Ti4Nb4Si5Ge3 in No. 6 was studied in HSE06, where its N(E) within ~0.4 eV of EF equals 0.380 states/eV per atom.
Ca2Cu3InGa4 in No. 115 was studied in optPBE-vdW, where its N(E) within ~0.4 eV of EF equals 0.392 states/eV per atom.
Within LDA, a neutral Al-on-Cu antisite defect (Al_Cu) in Ru2CuAl3 in No. 123 (supercell of 24 atoms) is found to have a N(E) within ~0.4 eV of EF of 0.368 states/eV per atom.
Within r2SCAN, PdAg3 in P63/mmc is found to have a N(E) within ~0.4 eV of EF of 0.266 states/eV per atom.
Within PBEsol, SrLaY2Co in No. 123 is found to have a N(E) within ~0.4 eV of EF of 1.208 states/eV per atom.
Within r2SCAN, As substituting for Ge (As_Ge) (next to 2 Ge and 2 Si) in Sn3Ge4Si5 in No. 6 (substituted fraction x = 1/8) is found to have a N(E) within ~0.4 eV of EF of 0.131 states/eV per atom.
Within LDA, Ir2BiO6 in No. 162 (remark: not the ground state) is found to have a N(E) within ~0.4 eV of EF of 0.669 states/eV per atom, a spin polarization ratio near the Fermi energy of -10.26 % and a maximum local spin moment of 0.540 μB.
Within HSE06, MgTa3B8 in P6/mmm is found to have a N(E) within ~0.4 eV of EF of 0.200 states/eV per atom.
Within PBEsol, neutral N at an interstitial site (N_i) in Yb5Ag3 in No. 69 (supercell of 32 atoms) (remark: doubtful: the average over energy may be far from the value at the Fermi level itself, and can even change the other way) is found to have a N(E) within ~0.4 eV of EF of 6.528 states/eV per atom.
Within MS-PBEl, Sr2Au3Ga4Sb in No. 21 is found to have a N(E) within ~0.4 eV of EF of 0.373 states/eV per atom.
Within r²SCAN+SOC, neutral interstitial Sn (Sn_i) in Sn3Ge4 in No. 2 (supercell of 28 atoms) is found to have a N(E) within ~0.4 eV of EF of 0.119 states/eV per atom.
Within HSE06, Ru2NiB2 in No. 127 is found to have a N(E) within ~0.4 eV of EF of 0.436 states/eV per atom.
A neutral Mg monovacancy (V_Mg) (site 1 of 3) in SrMg6Al2 in No. 123 (supercell of 72 atoms) was studied in HSE06, where its N(E) within ~0.4 eV of EF equals 0.383 states/eV per atom.
Pt substituting for Ir (Pt_Ir) (site 1 of 2) in W2Ir3Co3 in No. 38 (substituted fraction x = 1/12) was studied in LDA, where its N(E) within ~0.4 eV of EF equals 0.821 states/eV per atom, its spin polarization ratio near the Fermi energy equals -0.27 %, its total magnetization of the cell equals 3.972 μB and its maximum local spin moment equals 0.559 μB.
A neutral Co-on-Ir antisite defect (Co_Ir) in TiIrCo6 in No. 123 (supercell of 32 atoms) was studied in r2SCAN (remark: doubtful), where its N(E) within ~0.4 eV of EF equals 0.799 states/eV per atom, its spin polarization ratio near the Fermi energy equals -58.86 %, its total magnetization of the cell equals 40.23 μB and its maximum local spin moment equals 2.015 μB.
Ba4Pb2Bi5 in No. 10 was studied in HISS, where its N(E) within ~0.4 eV of EF equals 0.368 states/eV per atom.
Within r²SCAN+rVV10, Al substituting for Ge (Al_Ge) (site 3 of 7) in Sn3Ge7Si2 in No. 8 (substituted fraction x = 1/21) is found to have a N(E) within ~0.4 eV of EF of 0.116 states/eV per atom.
C substituting for N (C_N) in Ti4SiN2 in No. 63 (substituted fraction x = 1/12) was studied in PBEsol, where its N(E) within ~0.4 eV of EF equals 0.496 states/eV per atom.
A neutral Sn-on-Nb antisite defect (Sn_Nb) in NbSn2S6 in No. 148 (supercell of 36 atoms) was studied in vdW-DF, where its N(E) within ~0.4 eV of EF equals 0.250 states/eV per atom.
HfMoS2TeSe in No. 44 was studied in HSE06, where its N(E) within ~0.4 eV of EF equals 0.358 states/eV per atom.
Cd substituting for Cu (Cd_Cu) in Cu3AsS4 in No. 215 (substituted fraction x = 1/12) was studied in PBEsol+D3(BJ), where its N(E) within ~0.4 eV of EF equals 0.351 states/eV per atom.
Bi substituting for Nb (Bi_Nb) in NbAu2 in No. 191 (substituted fraction x = 1/9) was studied in HSE06, where its N(E) within ~0.4 eV of EF equals 0.370 states/eV per atom.
Within PBEsol, a neutral Ga vacancy (next to 3 P and 1 Sb) in In4Ga2P3Sb3 in P1 (36-atom cell) is found to have a N(E) within ~0.4 eV of EF of 0.159 states/eV per atom.
RuAgCuO4 in Imma was studied in PBEsol, where its N(E) within ~0.4 eV of EF equals 0.607 states/eV per atom, its spin polarization ratio near the Fermi energy equals -1.45 % and its maximum local spin moment equals 0.554 μB.
Within r2SCAN, B substituting for C (B_C) (site 1 of 3) in ZrTi5C6 in No. 164 (substituted fraction x = 1/24) is found to have a N(E) within ~0.4 eV of EF of 0.152 states/eV per atom.
Within r²SCAN+SOC, Sb substituting for Ge (Sb_Ge) (next to 1 Ge and 3 Si) in Ge3Si7C2 in No. 156 (substituted fraction x = 1/12) is found to have a N(E) within ~0.4 eV of EF of 0.119 states/eV per atom.
Y6As2SbBi3 in No. 2 was studied in r2SCAN, where its N(E) within ~0.4 eV of EF equals 0.135 states/eV per atom.
A neutral Au-on-Hf antisite defect (Au_Hf) in Hf2Au8Zn in No. 12 (supercell of 33 atoms) was studied in r2SCAN, where its N(E) within ~0.4 eV of EF equals 0.299 states/eV per atom.
Cu substituting for Ir (Cu_Ir) in MoIr3 in No. 194 (substituted fraction x = 1/18) was studied in r²SCAN+rVV10, where its N(E) within ~0.4 eV of EF equals 0.620 states/eV per atom.
Within HSE06, a neutral Y interstitial in YCu6O8Cl in Fm-3m (32-atom cell) is found to have a N(E) within ~0.4 eV of EF of 0.265 states/eV per atom.
A neutral Mg-on-Rh antisite defect (Mg_Rh) in Mg4RhNi in No. 123 (supercell of 24 atoms) was studied in PBEsol, where its N(E) within ~0.4 eV of EF equals 0.432 states/eV per atom.
Pb substituting for Mg (Pb_Mg) (site 1 of 5) in Mg12In3Bi in No. 123 (substituted fraction x = 1/24) was studied in BEEF-vdW, where its N(E) within ~0.4 eV of EF equals 0.391 states/eV per atom.